Calculated properties

Crystal & Space group & System & Theory & Result \\
\hline
Pd9InSn2 & P-3m1, trigonal & - & revTPSS & density of electronic states g(E) within roughly 0.4 eV on either side of the Fermi level 0.628 states/eV per atom \\
CaFeO2 & C2/m, monoclinic & - & r2SCAN+rVV10 & density of electronic states g(E) within roughly 0.4 eV on either side of the Fermi level 0.304 states/eV per atom; spin polarization ratio near the Fermi energy -66.41 %; maximum local spin moment 3.261 μB \\
La4Cu3Ge & Pmm2, orthorhombic & - & DFT (PBEsol) & density of electronic states g(E) within roughly 0.4 eV on either side of the Fermi level 1.057 states/eV per atom; ω_max(Γ) of the simulation cell 182.4 cm-1 \\
Hf2TiCoV4Ge4 & Amm2 & - & DFT (PBEsol) & density of electronic states g(E) within roughly 0.4 eV on either side of the Fermi level 0.744 states/eV per atom; ω_max(Γ) of the simulation cell 337.4 cm-1 \\
PdTe5 & P2/m, monoclinic & - & SCAN & density of electronic states g(E) within roughly 0.4 eV on either side of the Fermi level 0.413 states/eV per atom \\
ordered Ta0.5Nb1.5Ni & Amm2, orthorhombic & - & DFT (r2SCAN) & density of electronic states g(E) within roughly 0.4 eV on either side of the Fermi level 0.835 states/eV per atom; ω_max(Γ) of the simulation cell 255.4 cm-1; formation energy referenced to the Fmmm phases of Ta2Ni and Nb2Ni -0.178 meV atom⁻¹ \\
Ba2CoIr3Cu2 & Pm, monoclinic & - & r2SCAN+rVV10 & density of electronic states g(E) within roughly 0.4 eV on either side of the Fermi level 0.430 states/eV per atom; spin polarization ratio near the Fermi energy -11.09 %; maximum local spin moment 1.942 μB \\
AgInTeSe & P1, triclinic & - & DFT (PBEsol) & density of electronic states g(E) within roughly 0.4 eV on either side of the Fermi level 0.393 states/eV per atom; Hill-averaged shear modulus G_H 24.15 GPa; VRH Young's modulus 64.47 GPa; ω_max(Γ) of the simulation cell 151.8 cm-1; formation energy referenced to the R-3m phases of AgInSe2 and AgInTe2 9.943 meV atom⁻¹; ν (Hill average) 0.335 \\
Sc4TiVPd6 & C2/m, monoclinic & - & PBEsol+SOC & density of electronic states g(E) within roughly 0.4 eV on either side of the Fermi level 0.932 states/eV per atom; maximum local spin moment 2.303 μB; highest atom-resolved orbital moment m_L in absolute value 0.022 μB \\
Ta4NiIr7 & C2/m, monoclinic & under biaxial strain of +2% in the (001) plane, other dimensions fixed & DFT (r2SCAN) & density of electronic states g(E) within roughly 0.4 eV on either side of the Fermi level 0.558 states/eV per atom; strain energy 25.63 meV atom⁻¹; direction-averaged in-plane stress σ_ip (positive for tension) 13.04 GPa \\
Cu3Si & P4/mmm & - & hybrid DFT (HSE06) & density of electronic states g(E) within roughly 0.4 eV on either side of the Fermi level 0.238 states/eV per atom \\
Zr5TiO3 & P31m & - & EV93 & density of electronic states g(E) within roughly 0.4 eV on either side of the Fermi level 0.377 states/eV per atom \\